| formula | space group | observed | method | remark | formation energy per atom [eV per atom] |
|---|---|---|---|---|---|
| orthorhombic tantalum tungsten nitride TaWN₂ | Pmc2₁ | - | OFR2 | - | -0.62 |
| monoclinic Zr₂PSeS | P2/m | - | rVV10 | - | -1.43 |
| trigonal scandium aluminum nitride ScAl₅N₆ | P31m | - | r2SCAN | - | -1.65 |
| cubic rubidium calcium magnesium fluoride Rb₂CaMgF₆ | Fm3̄m | - | HSE06 | - | -3.48 |
| Cu2CdI4 | I-42m | - | PET-MAD-S 1.6 (machine-learned potential) | - | -0.55 |
| SnO | Pca21 | SnO (romarchite, P4/nmm): formation enthalpy = -285.8 kJ/mol | rVV10 | - | -1.42 |
| InAl3P3Sb | R3m | - | PET-OMAD-S (machine-learned potential) | - | -0.31 |
| orthorhombic GaAlAsN | Pmc2₁ | - | TPSS | doubtful: it includes the strain energy of another functional's geometry | -0.47 |
| monoclinic hafnium tin platinum sulfide Hf₂SnPtS₈ | C2/m | - | MACE-MPA-0 (machine-learned potential) | - | -0.91 |
| cubic calcium magnesium telluride Ca₃MgTe₄ | Pm3̄m | - | PBEsol | - | -1.41 |
| Sb2O2Se | I4/mmm | - | optB88-vdW | - | -0.98 |
| tetragonal SrLa₂Te₂F₄ | I4/mmm | - | r2SCAN | - | -3.42 |
| Ti2TaAl | Fm-3m | - | r2SCAN | - | -0.20 |
| trigonal HfNbSe₂Te₂ | P3̄m1 | - | LDA | - | -0.77 |
| hexagonal Ti₃Ir₂PdAl₃ intermetallic | P6̄2m | - | PBEsol | - | -0.82 |
| TiMo3 | P4/mmm | - | HSE06 | doubtful: it includes the strain energy of another functional's geometry | -0.07 |
| rhombohedral InZnAsO | R3̄m | - | r2SCAN | doubtful: it includes the strain energy of another functional's geometry | -0.72 |
| Zr4TiIn | P4/mmm | - | HSE06 | - | -0.08 |
| Mg4ZnSe5 | I-4m2 | - | HSE06 | doubtful: it includes the strain energy of another functional's geometry | -1.30 |
| rhombohedral CdIn₄P₄Se | R3m | - | AM05 | doubtful: it includes the strain energy of another functional's geometry | -0.28 |
| LaInC | P4/nmm | - | PBEsol | - | 0.39 |
| cubic perovskite LaAlO₃ | - | La2Al2O6 (R-3c): formation enthalpy = -3588 kJ/mol (298 K) | SevenNet-l3i5 (machine-learned potential) | - | -3.31 |
| trigonal CaScNi₂Ga₂ intermetallic | P3̄m1 | - | PBEsol | - | -0.54 |
| orthorhombic Ca₃SeSi₂C | Cmmm | - | HSE06 | - | -0.48 |